monoclinic LiMgNaSe$_4$Zr (P2/m, No. 10) by HSE => distance from zirconium to the closest atom in its first coordination shell 2.677 Å, longest Zr bond length in the first coordination shell 2.725 Å
monoclinic AsSe$_5$Zr$_4$ (C2/m, No. 12) by r²SCAN => distance from zirconium to the closest atom in its first coordination shell 2.655 Å, longest Zr bond length in the first coordination shell 2.764 Å
monoclinic Fe$_2$Ta$_3$Zr$_2$ (C2/m, No. 12) by r²SCAN => distance from zirconium to the closest atom in its first coordination shell 2.631 Å, longest Zr bond length in the first coordination shell 2.631 Å
monoclinic CoNbTa$_2$Zr$_2$ (C2/m, No. 12) by r²SCAN => distance from zirconium to the closest atom in its first coordination shell 3.055 Å, longest Zr bond length in the first coordination shell 3.378 Å
ZrTe2 (P63mc), +3.6% uniaxial strain along [11-20], other dimensions held by r2SCAN+D3(BJ) (remark: doubtful: the cell may not be fully relaxed) => distance from zirconium to the closest atom in its first coordination shell 2.903 Å, longest Zr bond length in the first coordination shell 2.932 Å
monoclinic HfTe$_6$TiZr (Cm, No. 8) by r2SCAN+D3(BJ) => distance from zirconium to the closest atom in its first coordination shell 2.868 Å, longest Zr bond length in the first coordination shell 2.909 Å